DFT results

α-alumina, Mg_Al–V_Al pair, charge -1, spin 1/2, about C1 symmetry, nucleus: Al with 6 O at 1.82 to 2.03 Å, 1.86 Å from the atom with the most spin by PBEsol on HSE06 geometries (remark: the ground state is unsure) → quadrupole coupling eQVzz/h of ²⁷Al -1.40 MHz, net spin on the atom (in its Voronoi cell) -0.003 electrons